Task: estimate the scalar-relativistic r²SCAN result for an isolated pair of neutral Lu and Pb atoms (lowest electronic state found, the interaction energy over the bare nuclei's repulsion) (remark: not checked against measurements).
Answer: V(r)/[Z₁Z₂e²/(4πε₀r)] at a separation of 0.45 Å 0.0414, V(r)/[Z₁Z₂e²/(4πε₀r)] at a separation of 0.5 Å 0.0322, V(r)/[Z₁Z₂e²/(4πε₀r)] at a separation of 0.6 Å 0.0198, V(r)/[Z₁Z₂e²/(4πε₀r)] at a separation of 0.7 Å 0.0127, V(r)/[Z₁Z₂e²/(4πε₀r)] at a separation of 0.8 Å 0.00843 and V(r)/[Z₁Z₂e²/(4πε₀r)] at a separation of 0.9 Å 0.00569

Q: What does scalar-relativistic r²SCAN give for an isolated neutral Ta–Hg atom pair (lowest state found, φ defined by V(r) = (Z_1Z_2e²/4πε_0r)φ(r)) (remark: not checked against measurements)?
A: The V(r)/[Z₁Z₂e²/(4πε₀r)] at a separation of 1 Å is 0.00381 and the V(r)/[Z₁Z₂e²/(4πε₀r)] at a separation of 1.1 Å is 0.00263.

Q: What does scalar-relativistic r²SCAN give for an isolated neutral La–Re atom pair (lowest state found, φ defined by V(r) = (Z_1Z_2e²/4πε_0r)φ(r)) (remark: not checked against measurements)?
A: The V(r)/[Z₁Z₂e²/(4πε₀r)] at a separation of 0.9 Å is 0.00734 and the V(r)/[Z₁Z₂e²/(4πε₀r)] at a separation of 1 Å is 0.00504.